Calculated properties

Pb4CaO5 (I4/m) by PBEsol (remark: without LO-TO splitting) -> top zone-centre optical mode 514 1/cm
La4TaAs2Te (P2/m) by HSE06 (remark: doubtful: the run may have ended in a false, metastable or unconverged electronic or spin state) -> E_form -0.81 eV atom⁻¹